Simulation summary

* ordered InP₀.₅As₀.₅ [C222], arsenic-site sulfur (S(As)), under +1% of biaxial strain in the (110) plane ({100} on the underlying cubic axes), 1 in 8: PBE (remark: doubtful) energy of substitution -0.34 eV
* MgSiO₃ [R3c], neutral magnesium vacancy (V(Mg)), 40-atom cell: r2SCAN M_tot per cell 2 μB, largest single-site spin moment (m_max) 0.261 μB
* WTiO₄ [I4̄m2], (100) face, 7.9 Å film: PBE work function 3.94 eV
* BiSbSe₃ [R3m], freestanding sheet, 2 layers: PBE+D3(BJ) mean distance to the closest neighbouring atom 2.862 Å, vertical distance between the top and bottom atoms 16.43 Å, mean spacing of neighbouring layers 9.474 Å
* CdIn₂, (001) surface slab, about 8 Å thick ({111} on the underlying cubic axes): PBE (remark: doubtful: the k-mesh, or the interpolation on it, may be too coarse) near-Fermi-level density of states (DOS, window half-width ≈ 0.2 eV) 0.592 states/eV per atom
* Ta₅Nb [P2/m], (100) face, 11.3 Å film: r2SCAN+D3(BJ)-ATM work function 3.99 eV
* fcc Co, (111) face, 6.1 Å film: PBE mean distance to the closest neighbouring atom 2.457 Å, separation of the film's two opposite outermost atomic planes 3.986 Å, shortest nearest-neighbor distance 2.457 Å
* orthorhombic CsAgCl₂, (001) face, 8.7 Å film: PBE VBM depth below vacuum 5.47 eV